When monolayer H-WTe2 on a polar monolayer of α-In2Se3-type Ga2S3 (1×1 on 1×1 cells, the polar layer strained to fit, the polar layer's dipole towards H-WTe2, which lies on its fourfold side) is calculated with rev-vdW-DF2 with spin-orbit coupling (remark: not checked against measurements), the valence band edge of H-WTe2 relative to the vacuum below the polar layer is -6.138 eV, the conduction band offset (H-WTe2's edge minus the polar layer's) is -0.151 eV and the conduction band edge of H-WTe2 relative to the vacuum below the polar layer is -5.323 eV.